DFT results

When LuNi2 Laves phase [Fd-3m, cubic] is calculated with r2SCAN meta-GGA, the bulk elastic modulus is 144 GPa.
When Al1 B2 Mo1 O6 [R-3, rhombohedral] is calculated with r2SCAN+U, the bulk elastic modulus is 210 GPa.
When CeOF2 [P21/c] (no spin) is calculated with r2SCAN meta-GGA, the bulk elastic modulus is 134 GPa.
We ran DFT (PBE) on Hf2Au [I4/mmm] and found that its bulk elastic modulus is 133 GPa.
We ran DFT (PBE) on B7 C1 Ce2 [Pmc21, orthorhombic] and found that its bulk elastic modulus is 194 GPa.
We ran r2SCAN meta-GGA on Be3 Sc2 Zn1 [P63/mmc, hexagonal] and found that its bulk elastic modulus is 94 GPa.
We ran r2SCAN meta-GGA on Al3 Zr5 [I4/mcm, tetragonal] and found that its bulk elastic modulus is 107 GPa.
When Na5Au4O8F [C2/m] is calculated with r2SCAN meta-GGA, the bulk elastic modulus is 66 GPa.
When Ag2 Cu1 Te2 Tl1 [C2/m, monoclinic] is calculated with r2SCAN+rVV10, the bulk elastic modulus is 37 GPa.
When Ag5 Cs1 Te3 [P42/mnm, tetragonal] is calculated with r2SCAN+rVV10, the bulk elastic modulus is 35 GPa.
When N3 O1 P2 Rb1 [P21, monoclinic] is calculated with r2SCAN+rVV10, the bulk elastic modulus is 68 GPa.
When Fe2 Hf1 Si2 [Pbcm, orthorhombic] (spin-restricted) is calculated with DFT (PBE), the bulk elastic modulus is 201 GPa.